Calculated properties

1. monoclinic HfO2 in P21/c, Br on O's site, site 4e at 0.43 0.17 0.66, in the growth that favours it most: r2SCAN with HSE06 band edges formation energy (charge +1, Fermi level at VBM) -0.63 eV, formation energy (charge 0, Fermi level at VBM) 4.33 eV, formation energy (charge -1, Fermi level at VBM) 9.96 eV
2. Bi2 O6 Sr1 in No. 162, interstitial Sr, atomic chemical potentials pinned by the products of host decomposition: r2SCAN with HSE06 band edges (remark: further charges may be stable) formation energy (charge +2, Fermi level at VBM) -2.02 eV
3. Cu3 P1 Se4 in No. 121, O substituting for Se, in the growth limit that most favours this defect: r2SCAN with HSE06 band edges formation energy (charge 0, Fermi level at VBM) 1.07 eV, formation energy (charge -2, Fermi level at VBM) 3.67 eV
4. B1 Mg3 N3 in No. 123, Be substituting for B, in the growth limit that most favours this defect: r2SCAN with HSE06 band edges formation energy (charge 0, Fermi level at VBM) 1.17 eV, formation energy (charge -1, Fermi level at VBM) 1.23 eV
5. Ac1 O6 Tm1 W1 in No. 149, Mg substituting for Ac, in the growth limit that most favours this defect: r2SCAN with HSE06 band edges formation energy (charge 0, Fermi level at VBM) 3.44 eV, formation energy (charge -1, Fermi level at VBM) 4.56 eV
6. N3 W1 Y1 in No. 15, Mg substituting for Y, Wyckoff 4e, fractional coordinates (0, 0.09, 0.25), defect formation energy minimized over allowed chemical potentials: r2SCAN with HSE06 band edges (remark: further charges may be stable) formation energy (charge +1, Fermi level at VBM) 3.73 eV, formation energy (charge 0, Fermi level at VBM) 3.99 eV, formation energy (charge -1, Fermi level at VBM) 4.38 eV
7. Zn2GeSiN4 in P21, Ge on Si's site, in equilibrium with the phases into which the crystal would decompose: r2SCAN with HSE06 band edges formation energy (charge 0, Fermi level at VBM) 0.16 eV
8. ordered AgAlTe0.5Se1.5 in No. 5, vacancy on the Ag sublattice, in the growth limit that most favours this defect: r2SCAN+rVV10 with HSE06 band edges formation energy (charge 0, Fermi level at VBM) 1.08 eV, formation energy (charge -1, Fermi level at VBM) 1.17 eV
9. ordered AgIn0.5Ga0.5Te2 in No. 82, Mg substituting for Ga, in the growth limit that most favours this defect: r2SCAN+rVV10 with HSE06 band edges formation energy (charge 0, Fermi level at VBM) 0.77 eV, formation energy (charge -1, Fermi level at VBM) 0.81 eV
10. Au1 Cu1 Ga2 O4 in No. 187, Au antisite on the Cu site, in the growth limit that most favours this defect: r2SCAN with HSE06 band edges formation energy (charge 0, Fermi level at VBM) 0.31 eV
11. ordered W0.5Mo0.5O3 in No. 38, vacancy on the O sublattice, Wyckoff 4e, fractional coordinates (0.5, 0.24, 0.34), defect formation energy minimized over allowed chemical potentials: r2SCAN with HSE06 band edges (remark: further charges may be stable) formation energy (charge +2, Fermi level at VBM) -3.28 eV
12. SrYF5 in C2/c, Zr on Y's site, in the growth that favours it most: r2SCAN with HSE06 band edges formation energy (charge +1, Fermi level at VBM) -6.78 eV, formation energy (charge 0, Fermi level at VBM) 0.30 eV, formation energy (charge -1, Fermi level at VBM) 9.37 eV